Calculations on tetragonal As$_2$BrO$_4$Sm [P4/mmm, #123] with mBEEF yield a net magnetization of 0.62 μ_B/atom.
With WC, we obtain for CoNi$_3$ [I4/mmm, tetragonal] a net magnetization of 0.89 μ_B/atom. When Co0.25Ni0.75 (alloy, fcc, Fm-3m) is measured, the saturation moment per atom is 0.876 μB (298 K).